First-principles data

Crystal	Symmetry	Method	Remark	Magnetization M [μ_B/atom]
MnZnS<sub>2</sub>	P-4m2, tetragonal	r2SCAN meta-GGA	-	0.00
Ti<sub>4</sub>GeB<sub>2</sub>N<sub>2</sub>	P-6m2, hexagonal	r2SCAN meta-GGA	-	0.00
V<sub>2</sub>La<sub>5</sub>O<sub>12</sub>	C2, monoclinic	r2SCAN+U	the magnetic order is undecided	0.05
Mg<sub>2</sub>SiO<sub>4</sub>	R-3, rhombohedral	r2SCAN meta-GGA	-	0.00
MgCu<sub>2</sub>SiSeS<sub>3</sub>	Cm, monoclinic	HSE06 hybrid DFT	-	0.00
V<sub>2</sub>Ti<sub>2</sub>AlLiO<sub>8</sub>	C222<sub>1</sub>, orthorhombic	r2SCAN+U	-	0.00
TiScO<sub>3</sub>	Cc, monoclinic	HSE06 hybrid DFT	-	0.00
Al<sub>4</sub>Cu	P4/nmm, tetragonal	r2SCAN meta-GGA	-	0.00
ordered Mg<sub>0.25</sub>Cd<sub>0.75</sub>Sb	Pc, monoclinic	r2SCAN+rVV10	-	0.00
Re<sub>6</sub>Ba<sub>2</sub>S<sub>11</sub>	R-3c, rhombohedral	r2SCAN meta-GGA	-	0.00
NiMgO<sub>2</sub>	R-3m, rhombohedral	r2SCANh	-	0.00
InCdCsS<sub>3</sub>	Cmcm, orthorhombic	vdW-DF3-opt2	-	0.00